{"compound": "In2AlN2Sb", "space_group": "P3m1", "method": "LAK", "calculated energy gap [eV]": 0.0}